DFT results

When a pair of neutral Ar and Pb atoms in vacuum (lowest electronic state found, relative to the separate atoms) is calculated with scalar-relativistic ωB97M-V (remark: not checked against measurements; lacks spin-orbit coupling, which matters here), the interaction energy at a separation of 1 Å is 182.8 eV, the interaction energy at a separation of 1.1 Å is 123.8 eV, the interaction energy at a separation of 1.2 Å is 85.18 eV, the interaction energy at a separation of 1.3 Å is 59.02 eV, the interaction energy at a separation of 1.4 Å is 41.02 eV and the interaction energy at a separation of 1.5 Å is 28.54 eV.

When the reaction EtOH → C2H5O* + H* (by C-H scission; EtOH = ethanol) on bare Pt(111) slab (1.07 nm² cell, gas at 10 Pa) is calculated with transition-state theory on optB88-vdW//r²SCAN+rVV10 (remark: r2SCAN+rVV10 missed its lab check on sticking probabilities; its electronic state is in doubt), the Arrhenius activation energy referenced to the adsorbed state at 250 °C is 0.54 eV, the log k (base 10, k in s⁻¹) for the surface reaction from the adsorbed state at 250 °C is 8.0, the log10(k_−1/s⁻¹) for the reverse step at 250 °C is 4.8 and the base-10 logarithm of the reactive sticking coefficient, 250 °C is -2.6.

When the reaction Al(C2H5)2(Cp)* → Al(C2H5)2* + (Cp)* on Al/Ni-terminated NiAl(110) is calculated with r²SCAN+rVV10//rev-vdW-DF2 (remark: this method puts whole depositions too far uphill), the reaction energy at infinite separation of the adsorbed species is -0.26 eV.

We ran RPBE on a single copper adatom on Co(0001) whose surface layer is a quarter Ga (remark: the added element's arrangement is assumed) and found that its shortest distance to an Co atom at the most stable adsorption site is 2.45 Å, its adatom height at the lowest-energy site, relative to the outermost atom of the clean surface is 1.56 Å, its Bader charge q in the most favorable site is 0.01 e and its absolute value of the Hirshfeld-projected spin moment on the adatom, most stable site is 0.10 μB.

When one Co atom on defect-free freestanding single-layer GaS is calculated with r²SCAN+rVV10 (remark: not checked against measurements), the ΔE‡ for passage through the sheet from the most stable site is 1.94 eV.

When an adlayer of CH3C on Ni(111) (0.85 nm² cell) is calculated with rev-vdW-DF2, the work function at an adsorbate density of 1.2 nm⁻² is 4.80 eV, the Bader net charge per adsorbed species (mean) at 1.2/nm² is -0.28 e, the work function at an adsorbate density of 3.5 nm⁻² is 4.09 eV, the Bader net charge per adsorbed species (mean) at 3.5/nm² is -0.31 e, the work function at an adsorbate density of 4.7 nm⁻² is 3.86 eV and the Bader net charge per adsorbed species (mean) at 4.7/nm² is -0.34 e.

We ran LAK on r²SCAN geometries on an O atom (bonded to 4 In at 2.07 to 2.36 Å) in amorphous In-Ga oxide (In:Ga = 1:1) (defect-free, quenched sample 4) (remark: such values missed their lab check; a learned potential made the glass) and found that its ¹⁷O quadrupole coupling constant (C_Q) is -3.07 MHz.

When dicarbonyl(methylcyclopentadienyl)(nitrosyl)molybdenum adsorbed on clean TiSi₂(001) with the C54 structure (1.57 nm² cell) is calculated with RPBE//r²SCAN+rVV10 (remark: not checked against measurements; the adsorbed molecule has a nearly broken bond; the slab has a lower form), the molecular E_ads, negative for exothermic adsorption is -1.58 eV.

When Mo in an interstitial position in hexagonal GeO₂ is calculated with HSE06 (remark: a lower state may be missing; less sure for a partly filled d or f shell; the host's gap may be too narrow; this method missed its lab check), the (+4/+5) CTL above the VBM is 1.28 eV, the (+4/+5) CTL below the CBM is 4.58 eV, the (+3/+4) CTL above the VBM is 1.92 eV, the (+3/+4) CTL below the CBM is 3.94 eV, the (+1/+3) CTL above the VBM is 3.17 eV and the (+1/+3) CTL below the CBM is 2.69 eV.

When perovskite-type SrTiO₃ in which lanthanum replaces 1 of the strontium atoms and aluminum replaces 1 of the titanium atoms in 4 formula units (lowest arrangement found, (001) film at 0% biaxial strain, space group P1, pseudocubic axes a ≤ b) is calculated with PBEsol on r²SCAN+rVV10 geometries (remark: not checked against measurements; for one orientation of the dopants), the site-averaged aa component of the Ti Born effective charge tensor is 6.34 e, the bb component of the Born effective charge tensor averaged over Ti sites is 6.60 e, the ⟨Z*_cc⟩ of Ti is 6.48 e, the site-averaged aa component of the Al Born effective charge tensor is 3.92 e, the bb component of the Born effective charge tensor averaged over Al sites is 3.85 e and the ⟨Z*_cc⟩ of Al is 3.99 e.

When thermal ALD of Cu on Cu(111) from Cu(dmap)2, then B2H6 (doses: 10 Pa for 2 s then 100 Pa for 10 s, with 5 s purges, dmap: 1-dimethylamino-2-propoxide) is calculated with a mean-field microkinetic model on rev-vdW-DF2 (worse than guessing on published processes) (remark: this model missed its lab check; the precursor already loosens a ligand as it lands; the model has no sink for the precursor's carbon, so any that stays limits growth; unlimited, CVD-like growth from an endless supply of gas), the net GPC (Cu, 100 °C) is 1000 atoms/nm².

We ran optB88-vdW//rev-vdW-DF2 on CH3OH adsorbed on Si-terminated tetragonal MoSi2(112) (remark: the same calculation in rev-vdW-DF2 missed its lab check on binding energies) and found that its harmonic Gibbs free energy of adsorption at 10 Pa and 200 °C is 0.50 eV, its harmonic Gibbs free energy of adsorption at 10 Pa and 300 °C is 0.74 eV and its harmonic Gibbs free energy of adsorption at 10 Pa and 400 °C is 0.97 eV.

We ran rev-vdW-DF2 on single Fe atom on freestanding pristine monolayer 1H-TaS₂ (remark: the same calculation in r2SCAN+rVV10 missed its lab check) and found that its binding energy at the most stable site, relative to the free atom (positive = bound) is 4.33 eV, its energy of the transition state for crossing the sheet, with the free atom as zero is -1.99 eV, its most favorable site energy measured from bulk iron is 0.70 eV and its relative energy of the pass-through transition state (zero: Fe atom in its bulk) is 3.05 eV.

We ran ωB97M-V//ωB97X-D3(BJ) on the gas-phase dissociation MoCp2F⁻ → MoCpF + Cp⁻ (remark: not checked against measurements) and found that its E_diss at 0 K is 2.38 eV.

We ran ωB97X-D3(BJ) on the gas-phase reaction HF + Si(OH)3(Si(OH)3) → SiH(OH)3 + SiF(OH)3 (second reactant: a molecular model of an oxygen vacancy, which is an Si-Si bond; surface modeled: silica) and found that its entropy change of the reaction at 298 K and 1 bar is 41.8 J/(mol K) and its ZPE contribution to the enthalpy of reaction is 1.8 kJ/mol.

When a substitutional Bi impurity at the Ga site in monoclinic Ga₂O₃ (charge +2, on the Ga site with 6 O at 1.94 to 2.07 Å, atom: O with 2 Ga at 1.89 to 2.01 Å and 1 Bi at 2.07 Å, 2.1 Å from the defect) is calculated with PBEsol ΔSCF on r²SCAN geometries (remark: such values missed their lab check), the ΔE_B(O 1s) relative to the same site in the perfect lattice is 1.22 eV and the O 1s core-level binding energy shift relative to the average over O sites in the perfect crystal is 1.00 eV.

When the gas-phase dissociative electron attachment e⁻ + PtI4 → PtI3⁻ + I is calculated with PBE0-D3(BJ)//ωB97X-D3(BJ) (remark: not checked against measurements), the minimum energy thermochemically required for the reaction at 0 K is -2.51 eV.

When Al-terminated Al₃Ti(110): AlH₂(N(CH₃)₂)* -> AlH(N(CH₃)₂)* + H* is calculated with rev-vdW-DF2 (remark: this method missed its lab check), the transition-state energy relative to the adsorbed reactant is 0.40 eV and the transition-state energy relative to the gas-phase reactant is -1.86 eV.

We ran r²SCAN+rVV10 on Si₀.₅Ge₀.₅(100)-(2×1), initially with one Cl on each dimer atom, in which 4.9 Cl per nm² have been swapped for F (1.23 nm² cell) (remark: a rebuilt layer, which a real surface needn't reach; from a provisional projection; one random arrangement of the alloy) and found that its mean ICOHP for F-Si pairs where the added F binds to 1 Si is -8.55 eV and its mean fluorine–silicon bond order (ICOBI) for added fluorine bound to 1 Si is 0.68.

We ran r²SCAN on r²SCAN+rVV10 geometries on a C atom (in CHO2; bonded to H and 2 O) of reacted HCOOH (split into CHO2 (on Hf) and H (on O)) on bare, unpassivated (-111) surface of the monoclinic polymorph of HfO₂ (coverage 0.76 per nm²) (remark: other products may be lower; less sure, as electrons probably drifted into a level that the hole pulls down) and found that its C Bader charge (core-hole state, incl. hole charge) is 0.51 e and its ΔN_Bader of the adsorbate (core-hole state minus ground state, overestimates charge transfer) is 0.34.

When a Ga atom (with a share of the trapped electrons; neighbours O at 1.85, 1.88 and 1.89 Å; nearest metal Zn at 2.48 Å; 1.71 Å from the defect) at an O vacancy (charge 0; the missing O was bonded to 1 Ga and 2 Zn; nearest metals Zn at 1.6 Å, Ga at 1.7 Å, Zn at 1.8 Å, Zn at 2.7 Å and Zn at 3.3 Å) in InGaZnO₄ with an amorphous structure is calculated with LAK on r²SCAN geometries (remark: such values missed their lab check; a learned potential made the glass; the sign means little, as η is near 1), the ⁷¹Ga quadrupolar coupling constant C_Q is -12.8 MHz and the electric field gradient asymmetry parameter is 0.86.

When the second intermediate in the aqueous cleavage of the Si-O bond of Si(OH)2F-OSiH3 (a cluster model of SiO2) by HF (no further explicit waters, etchant at 1 mol/L, associative path; at this point: adduct) is calculated with B3LYP-D4/C-PCM, the Si–O distance to the leaving group is 1.984 Å.

When C on Si's site in beta-Si3N4 (P63/m) (charge -2, C relaxed off the site, no free-carrier scattering, 1e20 defects/cm³) is calculated with r²SCAN + T-matrix and Boltzmann transport (remark: this method missed its lab check on dopants that give free carriers; this method makes the pure crystal's conductivity far too high), the mean phonon-defect scattering rate at 2 THz (mass perturbation only) is 0.040 ns⁻¹, the mean phonon-defect scattering rate at 3 THz (mass perturbation only) is 0.26 ns⁻¹, the mean phonon-defect scattering rate at 4 THz (mass perturbation only) is 0.63 ns⁻¹, the mean phonon-defect scattering rate at 6 THz (mass perturbation only) is 3.4 ns⁻¹, the mean phonon-defect scattering rate at 8 THz (mass perturbation only) is 11 ns⁻¹ and the mean phonon-defect scattering rate at 12 THz (mass perturbation only) is 20 ns⁻¹.

We ran scalar-relativistic Hartree-Fock on a pair of neutral Al and Ga atoms in vacuum (lowest electronic state found, relative to the separate atoms) (remark: not checked against measurements) and found that its interaction energy at a separation of 1.8 Å is 2.781 eV, its interaction energy at a separation of 2 Å is 0.736 eV and its interaction energy at a separation of 2.2 Å is -0.136 eV.

When a substitutional Sn impurity at the Ga site in zincblende GaAs (F-43m) (charge +1, no free-carrier scattering) is calculated with HSE06 (partly with r²SCAN force constants) + T-matrix and Boltzmann transport (remark: the same calculation in r2SCAN missed its lab check on dopants that give free carriers; the defect's scattering is probably a little low), the 300 K lattice thermal conductivity at a defect density of 1E17 cm-3 is 46.2 W/(m K), the κ_L at 300 K with 1 × 10¹⁸ defects/cm³ is 46.1 W/(m K), the lattice thermal conductivity (LTC) with 1 × 10^19 defects/cm^3 at T = 300 K is 44.9 W/(m K), the lattice thermal conductivity at 300 K for a defect concentration of 1 × 10²⁰ cm⁻³ is 37.3 W/(m K) and the κ_lat(300 K) at a defect concentration of 1×10²¹ cm⁻³ is 20.3 W/(m K).

We ran rev-vdW-DF2 on SiH3SiH2SiH2 adsorbed on Si-terminated PtSi(011) (axes b < a < c) (remark: this method missed its lab check) and found that its reaction energy of formation from gaseous SiH₄ and gaseous H₂ is -1.06 eV.

We ran HSE06 on an N vacancy near the interface of Si3N4 on the polar faces of Al0.25Ga0.75N (3.4 Å into the amorphous Si3N4 from interface 1, the metal face, (0001), of Al0.25Ga0.75N against Si3N4, at a site bonded to 3 Si) (remark: one site in one model; includes a wider rearrangement of the stack; this method missed its lab check) and found that its (0/-1) charge transition level above the VBM of amorphous Si₃N₄ is 2.37 eV and its (0/-1) charge transition level below the CBM of amorphous Si₃N₄ is 2.07 eV.

We ran ωB97X-D3(BJ) on gaseous OsCp⁻ (triplet, anion of: (cyclopentadienyl)osmium) (remark: a ground state's spin is unsure) and found that its ZPE is 2.207 eV.

When gaseous Co(CO)(NO)(SMe2) (name: carbonyl(dimethyl sulfide)(nitrosyl)cobalt) is calculated with ωB97X-D3(BJ), the ZPE is 2.532 eV.

When single Mn atom on free-standing monolayer 1H-WSe₂ with one Se of the top layer substituted by O is calculated with RPBE on r²SCAN+rVV10 geometries (remark: the same calculation in r2SCAN+rVV10 missed its lab check), the binding energy at the most stable site, relative to the free atom (positive = bound) is 0.43 eV, the energy of the transition state for crossing the sheet, with the free atom as zero is 1.28 eV, the energy at the most stable site relative to an adatom on the pristine sheet is -0.52 eV and the energy at the top of the pass-through path measured from the adatom state on the pristine monolayer is 1.20 eV.

When the complexation of aqueous [Sb(OH)₃] by C₄H₆O₆ to form [Sb(C₄H₄O₆)(OH)(H₂O)] with loss of H₂O (ligand, in any protonation state: L-tartrate) is calculated with ωB97M-V/SMD//B3LYP-D4 with no outer waters (remark: not checked against measurements, and ωB97M-V/SMD's mean absolute error on binding constants is 8.1 log units), the decadic logarithm of K_eq at 25 °C is 2.6 and the ΔG°_rxn(25 °C) is -15.1 kJ/mol.

We ran RPBE on a single Cu adatom at an A step (with a square microfacet) of Ru(0001) (remark: the same calculation in r2SCAN+rVV10 missed its lab check on metal adatoms) and found that its E_ads(step foot) relative to the gas-phase atom (negative = exothermic) is -3.392 eV.